Calculated properties

Sn<sub>2</sub>Cu<sub>2</sub>NiCo<sub>3</sub> in Fmmm; rVV10; magnetization M 0.15 μB/atom
FeMnO3 in R-3; HSE06; magnetization M 0.20 μB/atom
MoTe<sub>3</sub>S<sub>8</sub> in R-3m; vdW-DF-cx; magnetization M 0.00 μB/atom
FeMoCr<sub>2</sub> in Fm-3m; PBEsol (remark: not the ground state); magnetization M 0.52 μB/atom